Computed values

| Compound | Case | Theory | Remark | Result |
|---|---|---|---|---|
| vapor-phase ligand metathesis of AlH(CH3)2 with SiH2Cl2 giving Al(CH3)2Cl and SiH3Cl | - | CCSD(T)//ωB97X-D3(BJ) | not checked against measurements | enthalpy change from reactants to products at 298 K -80.5 kJ mol⁻¹ |
| gas-phase reaction Hf(OEt)4 + NH3 → Hf(NH2)(OEt)3 + EtOH | - | CCSD(T)//PBE0-D3(BJ) | not checked against measurements | reaction enthalpy change, ΔH_rxn (298 K) 79.2 kJ mol⁻¹ |
| gas-phase reaction GeEt4 + H2S → GeEt3(SH) + C2H6 | - | ωB97M-V//PBE0-D3(BJ) | not checked against measurements | reaction enthalpy change, ΔH_rxn (298 K) -72.5 kJ mol⁻¹; reaction Gibbs free energy at 298 K and 1 bar -76 kJ mol⁻¹; reaction Gibbs free energy at 500 K and 1 bar -79 kJ mol⁻¹; reaction Gibbs free energy at 700 K and 1 bar -82 kJ mol⁻¹ |
| gas-phase reaction between MoOF4 and SiH3 yielding MoOF3 and SiH3F by abstraction | - | CCSD(T)//ωB97X-D3(BJ) | the same calculation in ωB97M-V missed its lab check on transition metals' reaction enthalpies | enthalpy change from reactants to products at 298 K -200.8 kJ mol⁻¹ |
| gas-phase reaction CH3CH(CH3)NCCHNC(CH3)CH3 → CH3C(CH3)NCHCN + CH3CHCH3 | - | r2SCAN+rVV10//PBE0-D3(BJ) | not checked against measurements | molar enthalpy of reaction at 298 K 162.3 kJ mol⁻¹ |
| gas-phase reaction AsH2(iBu) → AsH + isobutane | - | r2SCAN-D4//PBE0-D3(BJ) | not checked against measurements | reaction enthalpy change, ΔH_rxn (298 K) 119.6 kJ mol⁻¹ |
| oxidative addition reaction Ru(CO)3 + HCl → RuHCl(CO)3 in the gas phase | - | PW6B95-D3(BJ)//ωB97X-D3(BJ) | the same calculation in ωB97M-V missed its lab check on transition metals' reaction enthalpies | enthalpy change from reactants to products at 298 K -196.6 kJ mol⁻¹ |
| the gas-phase reaction Al(CH3CH(CH3)O)(CH3)2 → Al(CH3)2 + CH3CH(CH3)O | - | r2SCAN-D4//PBE0-D3(BJ) | not checked against measurements | molar enthalpy of reaction at 298 K 464.3 kJ mol⁻¹ |
| vapor-phase ligand metathesis of WF6 with AlH3 giving WHF5 and AlH2F | - | ωB97M-V//ωB97X-D3(BJ) | not checked against measurements | enthalpy change from reactants to products at 298 K -18.1 kJ mol⁻¹; ΔG of reaction at 100 °C and 1 bar -36.6 kJ mol⁻¹; ΔG of reaction at 200 °C and 1 bar -41.1 kJ mol⁻¹; ΔG of reaction at 300 °C and 1 bar -45.3 kJ mol⁻¹; ΔG of reaction at 400 °C and 1 bar -49.5 kJ mol⁻¹ |
| vapor-phase ligand metathesis of SiH(CH3)3 with SiH2Cl2 giving SiCl(CH3)3 and SiH3Cl | - | PBE0-D3(BJ)//ωB97X-D3(BJ) | not checked against measurements | enthalpy change from reactants to products at 298 K -20.7 kJ mol⁻¹ |
| gas-phase reaction Rh(hfac)(cod) + H2 → RhH(cod) + Hhfac | cod: 1,5-cyclooctadiene, hfac: hexafluoroacetylacetonato | ωB97M-V//PBE0-D3(BJ) | not checked against measurements | reaction enthalpy change, ΔH_rxn (298 K) 201.8 kJ mol⁻¹; reaction Gibbs free energy at 298 K and 1 bar 175 kJ mol⁻¹; reaction Gibbs free energy at 500 K and 1 bar 156 kJ mol⁻¹; reaction Gibbs free energy at 700 K and 1 bar 137 kJ mol⁻¹ |
| gas-phase silylation Si(CH3)3(N(CH3)2) + SiH4 → CH3N(CH3)Si(CH3)2SiH3 + CH4 | - | CCSD(T)//ωB97X-D3(BJ) | not checked against measurements | enthalpy change from reactants to products at 298 K 7.4 kJ mol⁻¹ |
| gas-phase reaction TiCl3(OEt) → TiCl3(OH) + C2H4 | - | ωB97M(2)//PBE0-D3(BJ) | not checked against measurements | reaction enthalpy change, ΔH_rxn (298 K) 88.0 kJ mol⁻¹ |
| gas-phase reaction MoO2(acac)2 → MoO(acac)2 + O | acac: acetylacetonate | rev-vdW-DF2//PBE0-D3(BJ) | not checked against measurements; a ground state's spin is unsure | molar enthalpy of reaction at 298 K 616.6 kJ mol⁻¹ |
| gas-phase reaction Hf(OMe)3(OEt) → HfH(OMe)3 + MeCHO | - | r2SCAN-D4//PBE0-D3(BJ) | not checked against measurements | reaction enthalpy change, ΔH_rxn (298 K) 225.5 kJ mol⁻¹ |
| gas-phase reaction AlMeCl2 + NH3 → AlMeCl(NH2) + HCl | - | r2SCAN-D4//PBE0-D3(BJ) | not checked against measurements | reaction enthalpy change, ΔH_rxn (298 K) 62.5 kJ mol⁻¹ |
| gas-phase reaction Hdmpd → CH3C(CH3)CHCCH2 + CH3 | Hdmpd: 2,4-dimethyl-1,3-pentadiene, dmpd: 2,4-dimethylpentadienyl | ωB97M(2)//PBE0-D3(BJ) | - | molar enthalpy of reaction at 298 K 373.2 kJ mol⁻¹ |
| the gas-phase abstraction In(CH3)3 + Cl → In(CH2)(CH3)2 + HCl | - | PBE0-D3(BJ)//ωB97X-D3(BJ) | - | enthalpy change from reactants to products at 298 K -15.7 kJ mol⁻¹ |
| the gas-phase reaction B(NEtMe)3 → B(NHMe)(NEtMe)2 + C2H4 | - | PBE0-D3(BJ) | not checked against measurements | reaction enthalpy change, ΔH_rxn (298 K) 88.4 kJ mol⁻¹; reaction entropy at 298 K and 1 bar 182 J/(mol K) |
| the gas-phase abstraction Ir(EtCp)(chd) + CH3 → Ir(cyclo[CH2CHCHCHCHCH])(EtCp) + CH4 | chd: 1,3-cyclohexadiene | PW6B95-D3(BJ)//ωB97X-D3(BJ) | the same calculation in ωB97M-V missed its lab check on transition metals' reaction enthalpies | enthalpy change from reactants to products at 298 K -72.4 kJ mol⁻¹ |
| silyl-transfer reaction AlH(CH3)2 + SiHCl3 → Al(SiCl3)(CH3)2 + H2 in the gas phase | - | PW6B95-D3(BJ)//ωB97X-D3(BJ) | not checked against measurements | enthalpy change from reactants to products at 298 K -7.8 kJ mol⁻¹ |
| gas-phase reaction MoOF4 + NH3 → MoOF3(NH2) + HF | - | ωB97M-V//PBE0-D3(BJ) | not checked against measurements | reaction enthalpy change, ΔH_rxn (298 K) 52.9 kJ mol⁻¹; reaction Gibbs free energy at 298 K and 1 bar 50 kJ mol⁻¹; reaction Gibbs free energy at 500 K and 1 bar 48 kJ mol⁻¹; reaction Gibbs free energy at 700 K and 1 bar 45 kJ mol⁻¹ |
| silyl-transfer reaction Al(CH3)3 + SiH4 → Al(SiH3)(CH3)2 + CH4 in the gas phase | - | CCSD(T)//ωB97X-D3(BJ) | not checked against measurements | enthalpy change from reactants to products at 298 K -2.9 kJ mol⁻¹ |
| vapor-phase ligand metathesis of SiH(CH3)3 with AlCl3 giving SiHCl(CH3)2 and Al(CH3)Cl2 | - | r2SCAN-D4//ωB97X-D3(BJ) | not checked against measurements | enthalpy change from reactants to products at 298 K 32.0 kJ mol⁻¹ |